* gas-phase reaction In(iPrCp) → In + iPrCp: a collision-limit estimate on ωB97M-V//PBE0-D3(BJ) (remark: not checked against measurements; spin-orbit coupling is treated only roughly) upper limit of log10 k∞ (k∞ in s⁻¹) at 200 °C -15.9, upper limit of log10 k∞ (k∞ in s⁻¹) at 300 °C -10.2, upper limit of log10 k∞ (k∞ in s⁻¹) at 400 °C -6.2
* gas-phase reaction [Al(OtBu)3]2 → 2 Al(OtBu)3: a collision-limit estimate on ωB97M-V//PBE0-D3(BJ) (remark: not checked against measurements) upper limit of log10 k∞ (k∞ in s⁻¹) at 200 °C -10.5, upper limit of log10 k∞ (k∞ in s⁻¹) at 300 °C -5.0, upper limit of log10 k∞ (k∞ in s⁻¹) at 400 °C -1.2
* the gas-phase reaction NbO(NH2)3 → NbO(NH2)2 + NH2: a collision-limit estimate on PBE0-D3(BJ) (remark: not checked against measurements) upper limit of log10 k∞ (k∞ in s⁻¹) at 200 °C -24.3, upper limit of log10 k∞ (k∞ in s⁻¹) at 300 °C -17.0, upper limit of log10 k∞ (k∞ in s⁻¹) at 400 °C -11.9
* gas-phase reaction [Bi(OiPr)3]2 → 2 Bi(OiPr)3: a collision-limit estimate on ωB97M-V//PBE0-D3(BJ) (remark: not checked against measurements) upper limit of log10 k∞ (k∞ in s⁻¹) at 200 °C 10.4, upper limit of log10 k∞ (k∞ in s⁻¹) at 300 °C 12.1
* gas-phase reaction TiEt(OMe)3 → Ti(OMe)3 + Et: a collision-limit estimate on r²SCAN-D4//PBE0-D3(BJ) (remark: not checked against measurements) upper limit of log10 k∞ (k∞ in s⁻¹) at 200 °C -3.1, upper limit of log10 k∞ (k∞ in s⁻¹) at 300 °C 1.1, upper limit of log10 k∞ (k∞ in s⁻¹) at 400 °C 4.1
* gas-phase reaction GaBr3(SMe2) → GaBr3 + Me2S: a collision-limit estimate on PBE0-D3(BJ) (remark: not checked against measurements) upper limit of log10 k∞ (k∞ in s⁻¹) at 200 °C 6.0, upper limit of log10 k∞ (k∞ in s⁻¹) at 300 °C 8.1, upper limit of log10 k∞ (k∞ in s⁻¹) at 400 °C 9.6
* gas-phase reaction SnMe3(GeH3) → SnMe3 + GeH3: a collision-limit estimate on r²SCAN-D4//PBE0-D3(BJ) (remark: not checked against measurements) upper limit of log10 k∞ (k∞ in s⁻¹) at 200 °C -9.9, upper limit of log10 k∞ (k∞ in s⁻¹) at 300 °C -5.0, upper limit of log10 k∞ (k∞ in s⁻¹) at 400 °C -1.5
* gas-phase reaction MnCp(CO)2(py) → MnCp(CO)2 + pyridine, py: pyridine: a collision-limit estimate on CCSD(T)//PBE0-D3(BJ) (remark: not checked against measurements; a ground state's spin is unsure) upper limit of log10 k∞ (k∞ in s⁻¹) at 200 °C 2.7, upper limit of log10 k∞ (k∞ in s⁻¹) at 300 °C 5.8, upper limit of log10 k∞ (k∞ in s⁻¹) at 400 °C 8.0
* gas-phase reaction WPhF5 → WF5 + Ph: a collision-limit estimate on PBE0-D3(BJ) (remark: not checked against measurements) upper limit of log10 k∞ (k∞ in s⁻¹) at 200 °C -6.3, upper limit of log10 k∞ (k∞ in s⁻¹) at 300 °C -1.8, upper limit of log10 k∞ (k∞ in s⁻¹) at 400 °C 1.4
* gas-phase reaction Zn(triaz)2 → Zn(triaz) + triaz, triaz: 1,3-diisopropyltriazenido: a collision-limit estimate on ωB97M-V//PBE0-D3(BJ) (remark: not checked against measurements) upper limit of log10 k∞ (k∞ in s⁻¹) at 200 °C -18.8, upper limit of log10 k∞ (k∞ in s⁻¹) at 300 °C -11.7, upper limit of log10 k∞ (k∞ in s⁻¹) at 400 °C -6.7
* gas-phase reaction Rh(OAc)3 → Rh(OAc)2 + OAc: a collision-limit estimate on ωB97M-V//PBE0-D3(BJ) (remark: not checked against measurements) upper limit of log10 k∞ (k∞ in s⁻¹) at 200 °C -12.5, upper limit of log10 k∞ (k∞ in s⁻¹) at 300 °C -6.8, upper limit of log10 k∞ (k∞ in s⁻¹) at 400 °C -2.8
* gas-phase reaction BCl2(OiPr) → BCl2 + OiPr: a collision-limit estimate on PBE0-D3(BJ) (remark: not checked against measurements) upper limit of log10 k∞ (k∞ in s⁻¹) at 200 °C -41.4, upper limit of log10 k∞ (k∞ in s⁻¹) at 300 °C -30.8, upper limit of log10 k∞ (k∞ in s⁻¹) at 400 °C -23.3
* gas-phase reaction ZrF4(NCMe) → ZrF4 + MeCN, NCMe: acetonitrile: a collision-limit estimate on PBE0-D3(BJ) (remark: not checked against measurements) upper limit of log10 k∞ (k∞ in s⁻¹) at 200 °C 9.2, upper limit of log10 k∞ (k∞ in s⁻¹) at 300 °C 10.5, upper limit of log10 k∞ (k∞ in s⁻¹) at 400 °C 11.5
* the gas-phase reaction LaCl2Br → LaCl2 + Br: a collision-limit estimate on ωB97M-V//PBE0-D3(BJ) (remark: not checked against measurements) upper limit of log10 k∞ (k∞ in s⁻¹) at 200 °C -34.0, upper limit of log10 k∞ (k∞ in s⁻¹) at 300 °C -25.2, upper limit of log10 k∞ (k∞ in s⁻¹) at 400 °C -19.0
* gas-phase reaction [ZnMe(OH)]2 → 2 ZnMe(OH): a collision-limit estimate on ωB97M-V//PBE0-D3(BJ) (remark: not checked against measurements) upper limit of log10 k∞ (k∞ in s⁻¹) at 200 °C 2.5, upper limit of log10 k∞ (k∞ in s⁻¹) at 300 °C 5.2, upper limit of log10 k∞ (k∞ in s⁻¹) at 400 °C 7.1
* gas-phase reaction ZrI(OMe)3 → ZrI(OMe)2 + OMe: a collision-limit estimate on ωB97M(2)//PBE0-D3(BJ) (remark: not checked against measurements) upper limit of log10 k∞ (k∞ in s⁻¹) at 200 °C -33.3, upper limit of log10 k∞ (k∞ in s⁻¹) at 300 °C -24.0, upper limit of log10 k∞ (k∞ in s⁻¹) at 400 °C -17.5